CsLiS (P6₃/mmc)
functional: DFT (PBEsol)
crystal density: 3.554 g/cm^3
mean nearest-neighbor separation: 2.817 angstrom
a: 4.238 angstrom
cell length c: 10.33 angstrom
average distance from the Li site to its 3 nearest neighbors: 2.447 angstrom